DFT results

Q: What does r2SCAN give for HfPb2GeO8 [Cmm2]?
A: The harmonic mean of the directional hole effective masses is 1.857 m_0.

Task: estimate the PBEsol result for KPo2Sc [#194].
Answer: harmonic mean of the directional hole effective masses 0.223 m_0, GH 16.49 GPa, VRH Young's modulus 41.52 GPa, elastic stiffness c11 51.04 GPa and elastic stiffness c12 19.14 GPa

Task: estimate the r2SCAN result for AlAs3GaIn [#9].
Answer: harmonic mean of the directional hole effective masses 0.158 m_0

Q: What does rVV10 give for CdClIO2Pb2 [#8]?
A: The harmonic mean of the directional hole effective masses is 1.663 m_0, the GH is 12.46 GPa, the VRH Young's modulus is 32.90 GPa, the largest normal-mode wavenumber at the simulation cell's Brillouin-zone center is 435.8 cm^-1, the energy relative to the composition-weighted average of Pb2CdO2Cl2 and Pb2CdO2I2 in their C2/m forms is 12.88 meV atom⁻¹ and the Poisson's ratio (Voigt–Reuss–Hill average) is 0.321.

Task: estimate the r2SCAN+D3(BJ) result for AuIO2Sr2 [#166] (remark: doubtful).
Answer: harmonic mean of the directional hole effective masses 6.439 m_0

Task: estimate the r2SCAN result for In4S4SeTe [#12].
Answer: harmonic mean of the directional hole effective masses 0.362 m_0

Task: estimate the PBEsol result for BiI6KSr [#149] (remark: doubtful).
Answer: harmonic mean of the directional hole effective masses 2.171 m_0

Q: What does PBEsol give for CdBeSe2 [Cm]?
A: The harmonic mean of the directional hole effective masses is 0.314 m_0, the GH is 27.75 GPa, the VRH Young's modulus is 72.58 GPa, the Poisson's ratio (Voigt–Reuss–Hill average) is 0.308 and the polycrystalline P-wave velocity is 4.342 km s⁻¹.

Q: What does r2SCAN give for Cd3Se2Te4Zn3 [#8]?
A: The harmonic mean of the directional hole effective masses is 0.266 m_0.

Task: estimate the WC result for Al2Ga3InP6 [#25].
Answer: harmonic mean of the directional hole effective masses 0.375 m_0

Task: estimate the r2SCAN result for CdSTe5Zn5 [#8].
Answer: harmonic mean of the directional hole effective masses 0.298 m_0 and largest normal-mode wavenumber at the simulation cell's Brillouin-zone center 288.6 cm^-1

Q: What does PBEsol give for Ba2Br3ClH2 [#6]?
A: The harmonic mean of the directional hole effective masses is 1.026 m_0, the GH is 10.49 GPa, the VRH Young's modulus is 28.13 GPa, the largest normal-mode wavenumber at the simulation cell's Brillouin-zone center is 4125 cm^-1, the energy relative to the composition-weighted average of BaHBr2 and BaHCl2 in their P2/m forms is 6.926 meV atom⁻¹ and the Poisson's ratio (Voigt–Reuss–Hill average) is 0.340.